{"compound": "gaseous AlF(OH)2", "system": "name: fluorodihydroxoaluminium", "method": "ωB97M-V//ωB97X-D3(BJ)", "O 2p share of the orbital emptied by vertical ionization [%]": 99, "root-mean-square radius of the orbital emptied by vertical ionization [Å]": 1.7}